Calculated properties

- N dangling bond backed by three Ga, with the N replaced by O, near the HfO2/GaN(0001) interface, 1.2 Å inside GaN from interface 2, HfO2/GaN on the (000-1) N face: HISS (remark: one site in one model; not checked against measurements) passivation ΔE referenced to molecular O2 and N2, midgap Fermi level of GaN, negative if exothermic -3.79 eV